First-principles data

With PET-MAD-S 1.6 (machine-learned potential), we obtain for Fr<sub>2</sub>Pd<sub>2</sub>Br<sub>3</sub>Cl<sub>3</sub> (R-3m, #166) a volume of 27 Å³/atom. Calculations on Pb2Y2ZnW2O12 (R-3) with r²SCAN yield a volume of 13 Å³/atom. With r²SCAN, we obtain for Cd<sub>4</sub>Sn<sub>2</sub>S<sub>3</sub>Se<sub>3</sub> (Cm, #8) a volume of 23 Å³/atom. With r2SCAN+rVV10, we obtain for Co2Sn3Pb (Fmm2) a volume of 18 Å³/atom. Calculations on LaYMn<sub>2</sub>Al<sub>6</sub> (Fm-3m, #225) with r²SCAN yield a volume of 19 Å³/atom. Calculations on HfZr3Ti4Ge4 (Amm2) (-2.4% biaxial strain in the (010) plane) with PET-OMat-S (machine-learned potential) yield a volume of 17 Å³/atom. Calculations on Pd<sub>5</sub>Li<sub>2</sub>Sb (I4/mmm, #139) with r²SCAN yield a volume of 15 Å³/atom. Calculations on BaGa<sub>2</sub>HfO<sub>6</sub> (P4/mmm, #123) with GGA-PBEsol yield a volume of 11 Å³/atom.